Mg$_{4}$ZrN$_{4}$ [P$\bar{4}$3m], +1.5% equibiaxial strain in (001), other strain components zero by rVV10 -> electron effective mass m* 0.36 m_e
Pb$_{3}$Zr$_{2}$O$_{7}$ [I4/mmm], P = 6 GPa by revPBE -> electron effective mass m* 0.42 m_e